Computed values

MoNbS4 (Pmmn) | HISS | density of states within about 0.4 eV of the Fermi level: 0.279 states/eV per atom
Li2O (Pnma), +1.5% strain along [001], no Poisson relaxation | HSE06 | mean distance to the nearest neighbour: 1.949 Å | shortest distance from O to its first shell of neighbours: 1.948 Å | longest distance from O to its first shell of neighbours: 2.047 Å
Na2TaNbO6 (Imm2) | PBEsol | mean electron effective mass: 0.43 electron masses
Mo2ZnC (R-3m), on the lattice of Cr2ZnC | mBEEF | density of states within about 0.2 eV of the Fermi level: 0.541 states/eV per atom | mean Fermi velocity: 4.736 10⁵ m/s
Fe2Pt (P-3m1) | r²SCAN | net magnetic moment: 2.2 μB per atom
Cr2MnFeO6 (C2/c) | PBE+U | formation energy: -1.8 eV per atom
Co3Ni9O16 (P-4m2) | PBE+U | largest spin moment on one atom: 3.060 μB
PbMgSe2 (P4/mmm) | r²SCAN | density of states within about 0.2 eV of the Fermi level: 0.264 states/eV per atom
TlAlPAs (I41md) | PET-MAD-S 1.6 (machine-learned potential) | volume: 21 Å³ per atom
LiGeBiSe3 (P3m1) | rev-vdW-DF2 | volume: 24 Å³ per atom
CSe2 (P42/mnm), at 1.5 GPa | rVV10 | mean electron effective mass: 0.66 electron masses
MnFeCo3PtNi2 (P2/m) | PBEsol | net magnetic moment: 1.5 μB per atom